Calculated properties

Within DD-PBE0, V_O in a-In-Ga-Zn-O (In:Ga:Zn = 3:2:1) (174-atom supercell, sample 6, EF at the CBM, referenced to ½O2) (remark: a learned potential made the glass; not checked against measurements) is found to have a min. E_f over sites (charge state +2) of 2.63 eV and a min. E_f over sites (charge state 0) of 2.60 eV.
Within HSE06, V_O in a-In-Ga-Zn-O (In:Ga:Zn = 4:2:3) (168-atom supercell, sample 5, EF at the CBM, referenced to ½O2) (remark: a learned potential made the glass; not checked against measurements) is found to have a min. E_f over sites (charge state +2) of 1.91 eV and a min. E_f over sites (charge state 0) of 2.46 eV.
interstitial H in a-InGaZnO4 at a reduced density of 4.75 g/cm³ (168-atom supercell, sample 3, EF at the CBM, referenced to ½H2) was studied in HSE06 (remark: a learned potential made the glass; not checked against measurements), where its min. E_f over sites (charge state +1) equals -1.07 eV and its minimum formation energy across sites in the -1 charge state, excluding non-hydride configurations at -1 equals 0.04 eV.
Within HISS, hydrogen interstitial defect in a-Ga-Zn-O, Ga/Zn = 5/1 (174-atom supercell, sample 6, EF at the CBM, referenced to ½H2) (remark: a learned potential made the glass; not checked against measurements) is found to have a min. E_f over sites (charge state +1) of -0.63 eV and a minimum formation energy across sites in the -1 charge state, excluding non-hydride configurations at -1 of -0.15 eV.
Within r²SCAN, V_O in a-In-Ga-Zn-O (In:Ga:Zn = 1:3:6) (154-atom supercell, sample 3, EF at the CBM, referenced to ½O2) (remark: a learned potential made the glass; not checked against measurements) is found to have a min. E_f over sites (charge state +2) of 2.75 eV and a min. E_f over sites (charge state 0) of 2.93 eV.
Within r²SCAN, interstitial H in amorphous In-Zn oxide (In:Zn = 1:2) (156-atom sample no. 7, Fermi level at the conduction band minimum, against ½H2) (remark: a learned potential made the glass; not checked against measurements; corrected for the glass's own relaxation) is found to have a min. E_f over sites (charge state +1) of -1.40 eV.
Within HSE06 (relaxed in HSE06), missing oxygen atom in amorphous In-Ga oxide with an In-to-Ga atomic ratio of 3:1 (180-atom supercell, sample 2, EF at the CBM, referenced to ½O2) (remark: a learned potential made the glass; not checked against measurements) is found to have a min. E_f over sites (charge state +2) of 1.40 eV and a min. E_f over sites (charge state 0) of 2.46 eV.
hydrogen interstitial defect in a-In-Ga-O, In/Ga = 1/2 (180-atom supercell, sample 1, EF at the CBM, referenced to ½H2) was studied in HSE06 (remark: a learned potential made the glass; not checked against measurements), where its min. E_f over sites (charge state +1) equals -0.85 eV and its minimum formation energy across sites in the -1 charge state, excluding non-hydride configurations at -1 equals 0.48 eV.
Within DD-PBE0, interstitial hydrogen in amorphous indium gallium zinc oxide (In:Ga:Zn = 2:2:1) (168-atom supercell, sample 5, EF at the CBM, referenced to ½H2) (remark: a learned potential made the glass; not checked against measurements) is found to have a min. E_f over sites (charge state +1) of -0.91 eV and a minimum formation energy across sites in the -1 charge state, excluding non-hydride configurations at -1 of 0.02 eV.
interstitial H in amorphous Ga-Zn oxide (Ga:Zn = 2:1) (168-atom sample no. 2, Fermi level at the conduction band minimum, against ½H2) was studied in HISS (remark: a learned potential made the glass; not checked against measurements), where its min. E_f over sites (charge state +1) equals -0.13 eV and its minimum formation energy across sites in the -1 charge state, excluding non-hydride configurations at -1 equals -0.07 eV.
Within HISS, missing oxygen atom in amorphous In-Ga oxide with an In-to-Ga atomic ratio of 2:1 (180-atom supercell, sample 4, EF at the CBM, referenced to ½O2) (remark: a learned potential made the glass; not checked against measurements) is found to have a min. E_f over sites (charge state +2) of 2.38 eV and a min. E_f over sites (charge state 0) of 3.09 eV.
an O vacancy in amorphous In-Ga-Zn oxide (In:Ga:Zn = 4:1:1) (174-atom sample no. 2, Fermi level at the conduction band minimum, against ½O2) was studied in HSE06 (relaxed in HSE06) (remark: a learned potential made the glass; not checked against measurements; corrected for the glass's own relaxation), where its min. E_f over sites (charge state +2) equals 1.84 eV.
Within HISS, interstitial H in amorphous In-Ga-Zn oxide (In:Ga:Zn = 2:3:1) (174-atom sample no. 1, Fermi level at the conduction band minimum, against ½H2) (remark: a learned potential made the glass; not checked against measurements) is found to have a min. E_f over sites (charge state +1) of -0.49 eV and a minimum formation energy across sites in the -1 charge state, excluding non-hydride configurations at -1 of 0.55 eV.
Within DD-PBE0, missing oxygen atom in amorphous In-Ga oxide with an In-to-Ga atomic ratio of 1:1 (180-atom supercell, sample 7, EF at the CBM, referenced to ½O2) (remark: a learned potential made the glass; not checked against measurements; corrected for the glass's own relaxation) is found to have a min. E_f over sites (charge state +2) of 2.79 eV.
Within DD-PBE0, hydrogen interstitial defect in a-Ga-Zn-O, Ga/Zn = 1/2 (156-atom supercell, sample 6, EF at the CBM, referenced to ½H2) (remark: a learned potential made the glass; not checked against measurements) is found to have a min. E_f over sites (charge state +1) of -0.07 eV and a minimum formation energy across sites in the -1 charge state, excluding non-hydride configurations at -1 of -0.68 eV.
Within HSE06 (relaxed in HSE06), V_O in a-In-Ga-Zn-O (In:Ga:Zn = 1:1:4) (156-atom supercell, sample 5, EF at the CBM, referenced to ½O2) (remark: a learned potential made the glass; not checked against measurements) is found to have a min. E_f over sites (charge state 0) of 2.49 eV.
Within HISS, interstitial H in amorphous Ga-Zn oxide (Ga:Zn = 1:1) (162-atom sample no. 6, Fermi level at the conduction band minimum, against ½H2) (remark: a learned potential made the glass; not checked against measurements; includes a lasting rearrangement of the glass) is found to have a formation energy at the energetically preferred site for a hydroxyl beside a pair of trapped electrons, net charge -1 of 0.04 eV.
Within HSE06, an O vacancy in amorphous In-Ga-Zn oxide (In:Ga:Zn = 2:1:1) (171-atom sample no. 4, Fermi level at the conduction band minimum, against ½O2) (remark: a learned potential made the glass; not checked against measurements; corrected for the glass's own relaxation) is found to have a min. E_f over sites (charge state +2) of 1.77 eV.
hydrogen interstitial defect in a-In-Zn-O, In/Zn = 1/3 (153-atom supercell, sample 2, EF at the CBM, referenced to ½H2) was studied in HSE06 (remark: a learned potential made the glass; not checked against measurements; includes a lasting rearrangement of the glass), where its formation energy at the energetically preferred site for a hydroxyl beside a pair of trapped electrons, net charge -1 equals 0.50 eV.
missing oxygen atom in amorphous In-Zn oxide with an In-to-Zn atomic ratio of 1:5 (150-atom supercell, sample 2, EF at the CBM, referenced to ½O2) was studied in r²SCAN (remark: a learned potential made the glass; not checked against measurements), where its min. E_f over sites (charge state +2) equals 1.22 eV and its min. E_f over sites (charge state 0) equals 2.83 eV.
Within HSE06, V_O in a-In-Ga-Zn-O (In:Ga:Zn = 1:2:1) (171-atom supercell, sample 4, EF at the CBM, referenced to ½O2) (remark: a learned potential made the glass; not checked against measurements) is found to have a min. E_f over sites (charge state +2) of 2.05 eV and a min. E_f over sites (charge state 0) of 2.67 eV.
Within HSE06, interstitial hydrogen in amorphous indium gallium zinc oxide (In:Ga:Zn = 1:1:2) (162-atom supercell, sample 2, EF at the CBM, referenced to ½H2) (remark: a learned potential made the glass; not checked against measurements; includes a lasting rearrangement of the glass) is found to have a formation energy at the energetically preferred site for a hydroxyl beside a pair of trapped electrons, net charge -1 of -0.56 eV.
Within r²SCAN, hydrogen interstitial defect in a-Ga-Zn-O, Ga/Zn = 1/5 (150-atom supercell, sample 6, EF at the CBM, referenced to ½H2) (remark: a learned potential made the glass; not checked against measurements; includes a lasting rearrangement of the glass) is found to have a formation energy at the energetically preferred site for a hydroxyl beside a pair of trapped electrons, net charge -1 of 0.61 eV.
O-vacancy defect in amorphous Ga2O3 (180-atom supercell, sample 4, EF at the CBM, referenced to ½O2) was studied in r²SCAN (remark: a learned potential made the glass; not checked against measurements; corrected for the glass's own relaxation), where its min. E_f over sites (charge state +2) equals 3.23 eV.